compound & space group & system & method & remark & result \\
\hline
reactant complex of the gas-phase reaction HfCpCl3 + Si(OOH)(OSiH3)3 → Hf(OOSi(OSiH3)3)Cl3 + CpH & - & singlet; second reactant: a molecular model of a hydroperoxide; surface modeled: silica & r²SCAN-D4//ωB97X-D3(BJ) & not checked against measurements & enthalpy at 298 K relative to the separated reactants -48.5 kJ/mol \\
otherwise clean Si(001)-2×1, with one P atom just under the site & - & reaction GeH3* → GeH2* + H* (decomposition of an adsorbed fragment; the group's H moves to a surface Si atom that is three or more bonds from its site, and its Ge atom bonds to a surface Si atom that is two bonds from its site) at the two atoms of one dimer (Si-GeH3 and Si-H), 2.36 nm² cell & HSE06-D3(BJ)//r²SCAN+rVV10 & r2SCAN+rVV10 missed its lab check on barriers; a bare dimer is flat rather than buckled in some state; its electronic state is in doubt & activation barrier 0.78 eV; reverse barrier 1.77 eV \\
amorphous In-Ga-Zn oxide (In:Ga:Zn = 2:2:1) & - & O atom (bonded to 2 In and 1 Zn; 3.69 Å from the defect) at interstitial H (charge +1; as a hydroxyl; nearest metals Zn at 2.4 Å, Zn at 2.4 Å, In at 2.7 Å, In at 3.4 Å and Ga at 3.5 Å) & HSE06 on r²SCAN geometries & such values missed their lab check; a learned potential made the glass & quadrupole coupling C_Q of ¹⁷O 6.49 MHz \\
tetragonal strontium titanate & I4/mcm & (V_Sr–V_O) defect complex, charge +1, spin 1/2, on the O site with 4 Sr and 2 Ti at a mean 2.49 Å, about C1 symmetry, nucleus: O with 2 Ti at 1.95 to 1.98 Å and 2 Sr at 2.60 to 2.67 Å, 2.89 Å from the atom with the most spin, mean of 2 alike & PBEsol on HSE06 geometries & this charge is never the stable one; some of the distortion may be the host's own & isotropic ¹⁷O hyperfine coupling a -3.57 MHz; axial ¹⁷O hyperfine coupling b (A∥ = a + 2b) -6.26 MHz; quadrupole coupling eQVzz/h of ¹⁷O -0.92 MHz; net spin on the atom (in its Voronoi cell) 0.040 electrons \\
zinc-blende aluminum arsenide & F-43m & Au_i, in the growth that favours it most, with chemical potentials relative to the elements of 0 eV for Au & r²SCAN with HSE06 band edges & a lower state may be missing; not checked against measurements & formation energy with Fermi level at valence band top (charge +1) 1.12 eV; formation energy with Fermi level at valence band top (charge -1) 4.33 eV \\
amorphous indium gallium zinc oxide with an atomic ratio of In:Ga:Zn = 5:1:3 & - & O atom (neighbours Ga at 1.97 Å (which has 6 O), In at 2.10 Å (6 O), In at 2.11 Å (6 O), In at 2.40 Å (5 O)), defect-free, quenched sample 4, 1 eV broadening, energy scale calibrated to ZnO's measured peak & r²SCAN with a full core hole & such values missed their lab check; a learned potential made the glass & onset of the O K-edge absorption (where the cross-section reaches 0.25 Mb) 531.96 eV; centroid of the O K-edge absorption (over 528 to 548 eV) 538.59 eV; peak energy of the O K-edge absorption (1st of 2 peaks) 534.2 eV; peak energy of the O K-edge absorption (2nd of 2 peaks) 538.8 eV \\
gaseous Si(OH)(OEt)2 & - & name: diethoxo(hydroxo)silicon & ωB97M-V//ωB97X-D3(BJ) & - & Si 3p share of the extra electron's orbital in the relaxed anion 40 %; Si 3s share of the extra electron's orbital in the relaxed anion 32 %; O 2p share of the extra electron's orbital in the relaxed anion 15 %; H 1s share of the extra electron's orbital in the relaxed anion 4 %; root-mean-square radius of the extra electron's orbital in the relaxed anion 1.8 Å \\
InP (F-43m) with Se replacing 1.56% of the P atoms (3.1×10²⁰ cm⁻³) & - & periodic array of neutral dopants, at the undoped r2SCAN+rVV10 lattice, no spin-orbit coupling & TASK on r²SCAN geometries & the same calculation in HSE06 missed its lab check & calculated change in the band gap (undoped host with as many electrons in jellium) -0.012 eV \\
uncovered GaN (10-10) crystal face & - & etch step NF3(g) → 3 F (each on 1 Ga) + N (on 1 N), which frees N2 (NF3 breaking its N-F bond), 0.99 nm² cell & r²SCAN+rVV10 & not checked against measurements & activation barrier (from the adsorbed state) 0.10 eV; transition-state energy (relative to the separated reactants) -0.32 eV; reverse barrier 7.85 eV; overall barrier (largest rise from any state to a later one) 0.10 eV \\
the gas-phase reaction AsMeCl2 → AsCl2 + Me & - & - & a collision-limit estimate on ωB97M(2)//PBE0-D3(BJ) & not checked against measurements & log10 of an upper bound on the high-pressure rate constant in s⁻¹ (200 °C) -11.6; log10 of an upper bound on the high-pressure rate constant in s⁻¹ (300 °C) -6.4; log10 of an upper bound on the high-pressure rate constant in s⁻¹ (400 °C) -2.8 \\
gas-phase reaction InH2(NH2) → InH + NH3 & - & - & r²SCAN-D4//PBE0-D3(BJ) & not checked against measurements & activation enthalpy at 298 K (one step) 189.6 kJ/mol \\
reaction Al(hfac)(CH3)* → Al(CH3)* + hfac* on Ru(0001) & - & hfac: hexafluoroacetylacetonate & harmonic transition-state theory on optB88-vdW//rev-vdW-DF2 & the same calculation in rev-vdW-DF2 missed its lab check on barriers & log10 of the forward rate constant in s⁻¹ (200 °C) 0.4; log10 of the forward rate constant in s⁻¹ (300 °C) 2.7; log10 of the forward rate constant in s⁻¹ (400 °C) 4.3; log10 of the backward rate constant in s⁻¹ (300 °C, per site at unit coverages) 11.2 \\
bare Mo(110) & - & tricarbonyl(cycloheptatriene)molybdenum adsorbed on a full inhibitor layer of ethanol (bound by EtOH → C2H5O* + ½ H2; 5.9 per nm²), 1.54 nm² cell & rev-vdW-DF2//r²SCAN+rVV10 & not checked against measurements; it binds more strongly between the inhibitors & molecular adsorption energy (negative if bound) -0.51 eV \\
A-type lanthanum oxide & - & (V_O–F_O) defect complex, in the lowest form on its migration path & DFT-r2SCAN & the pair may not be bound; a rival form or path lies close; not checked against measurements & lowest principal value of the elastic dipole (positive if it expands the crystal) (charge +3, Fermi level at the valence band top) 3.1 eV; middle principal value of the elastic dipole (positive if it expands the crystal) (charge +3, Fermi level at the valence band top) 3.1 eV; highest principal value of the elastic dipole (positive if it expands the crystal) (charge +3, Fermi level at the valence band top) 7.5 eV \\
fragmentation of surface-bound CHNH into surface-bound CH and NH on the Si-terminated (021) plane of C49-type TiSi2 (a shortest, b longest) & - & - & r²SCAN+rVV10//rev-vdW-DF2 & the same calculation in rev-vdW-DF2 missed its lab check & activation barrier from the adsorbed reactant 0.70 eV \\
hydroxylated α-Al2O3(0001) slab bearing 15.3 bridging OH per square nanometer of surface & - & band of the O-H stretch of hydrogen-bonded OH bonded to two Al (2 modes per cell) at the reacting site before the step O-H* + MoCl5 → O-MoCl4* + HCl, 1.4 nm² cell & rev-vdW-DF2 & - & mean length of the stretching bonds 0.986 Å \\
uncovered Pt(111) substrate & - & one impact of a neutral 4 eV Xe atom, incident at 45° from the normal, on a line that passes 0.88 Å from Pt at the top and 1.29 Å from Pt at the top, slab at 0 K, depths below the host's highest atom, negative above it & r²SCAN molecular dynamics & one trajectory, not a mean & kinetic energy of the projectile (at 1.3 fs) 4.07 eV; kinetic energy of the projectile (at 27.2 fs) 4.10 eV; kinetic energy of the projectile (at 53.6 fs) 4.12 eV; kinetic energy of the projectile (at 80.2 fs) 3.99 eV; kinetic energy of the projectile (at 107.6 fs) 3.50 eV; kinetic energy of the projectile (at 137.2 fs) 2.31 eV \\
aqueous [InF(OH)(H2O)4]⁺ ion & - & octahedral, singlet & ωB97M-V/SMD//B3LYP-D4 with no outer waters & - & Wiberg bond order from In to F 0.45; Wiberg bond order from In to hydroxide 0.59; lowest Wiberg bond order from In to water 0.26; highest Wiberg bond order from In to water 0.27 \\
CH3N(ads) → CH2N(ads) + H(ads) on Si-terminated tetragonal WSi2(112) & - & - & harmonic transition-state theory on rev-vdW-DF2 & this method missed its lab check on barriers; the surface itself rearranges & log10 of the forward rate constant in s⁻¹ (200 °C) -0.3; log10 of the forward rate constant in s⁻¹ (300 °C) 2.1; log10 of the forward rate constant in s⁻¹ (400 °C) 3.7; log10 of the backward rate constant in s⁻¹ (300 °C, per site at unit coverages) 1.9 \\
amorphous In-Ga-Zn oxide (In:Ga:Zn = 1:2:1) & - & Ga atom (bonded to 5 O; 3.88 Å from the defect) at an O vacancy (charge +2; the missing O was bonded to 3 Ga; nearest metals Ga at 2.5 Å, Ga at 2.6 Å, Ga at 2.8 Å, Zn at 3.5 Å and Ga at 3.6 Å) & DFT-r2SCAN & such values missed their lab check; a learned potential made the glass; includes a lasting rearrangement of the glass & quadrupole coupling C_Q of ⁷¹Ga -11.2 MHz; field-gradient asymmetry η 0.71 \\
interstitial H at the coincidence interface of C54 TiSi2(001) with Si-terminated 3C-SiC(111) & - & one solute atom per 0.59 nm², matched at 3:7 surface cells, rotated by 10.7°, SiC strained by 1.6% and 1%, with a the shortest axis and c the longest & DFT-r2SCAN & not checked against measurements; an idealized interface, with no sites tried inside the SiC; includes a transfer of charge that parted faces wouldn't have & free-surface segregation energy from an interstitial site in bulk TiSi2 (negative if bound) (solute on the SiC fracture surface) -2.07 eV \\
pair of neutral He and Tc atoms in vacuum & - & lowest electronic state found, the interaction energy over the bare nuclei's repulsion & scalar-relativistic r²SCAN & not checked against measurements & screening function (0.07 Å apart) 0.574; screening function (0.1 Å apart) 0.478; screening function (0.125 Å apart) 0.414; screening function (0.15 Å apart) 0.359; screening function (0.2 Å apart) 0.280; screening function (0.25 Å apart) 0.227 \\
platinum dialuminide (PtAl2) & Fm-3m & fluorite-type structure, in tension along [111], other stresses relaxed & DFT-PBEsol & not checked against measurements; in r2SCAN an instability sets in before the peak & engineering tensile strain at the peak stress 32.5 % \\
gas-phase dissociative electron attachment e⁻ + AsH(tBu) → As(tBu)⁻ + H & - & - & PBE0-D3(BJ)//ωB97X-D3(BJ) & not checked against measurements & thermochemical threshold energy at 0 K 2.00 eV \\